At the r²SCAN level, Ca4RuAg (space group C2/c) shows an imaginary part of the interband dielectric function at 3 eV of 5.4 and an imaginary part of the interband dielectric function at 5 eV of 2.6.

According to r²SCAN, Sr2Pd3AuSn4 (space group P-4m2) has an imaginary part of the interband dielectric function at 0.5 eV of 74, an imaginary part of the interband dielectric function at 0.75 eV of 40, an imaginary part of the interband dielectric function at 1 eV of 28, an imaginary part of the interband dielectric function at 1.25 eV of 24, an imaginary part of the interband dielectric function at 1.5 eV of 19 and an imaginary part of the interband dielectric function at 2 eV of 9.4.

According to r2SCAN+rVV10, BaAg2Bi2 (space group P21/m) has an imaginary part of the interband dielectric function at 3 eV of 15 and an imaginary part of the interband dielectric function at 5 eV of 6.3.

At the r²SCAN level, V4GeC2P (space group P-6m2) shows an imaginary part of the interband dielectric function at 3 eV of 12 and an imaginary part of the interband dielectric function at 5 eV of 14.

According to r2SCAN+rVV10, Pt2RhS6 (space group C2/m) has an imaginary part of the interband dielectric function at 0.5 eV of 18, an imaginary part of the interband dielectric function at 0.75 eV of 20, an imaginary part of the interband dielectric function at 1 eV of 4.9, an imaginary part of the interband dielectric function at 1.25 eV of 3.4, an imaginary part of the interband dielectric function at 1.5 eV of 5.6 and an imaginary part of the interband dielectric function at 2 eV of 9.0.

According to r²SCAN, MnFe2SnN (space group P4/mmm) has an imaginary part of the interband dielectric function at 3 eV of 13 and an imaginary part of the interband dielectric function at 5 eV of 8.3.

At the r²SCAN level, Sc8CN3 (space group R-3m) shows an imaginary part of the interband dielectric function at 3 eV of 6.1 and an imaginary part of the interband dielectric function at 5 eV of 7.6.

According to r²SCAN, TaNb12Al3 (space group Pmmm) has an imaginary part of the interband dielectric function at 3 eV of 18 and an imaginary part of the interband dielectric function at 5 eV of 11.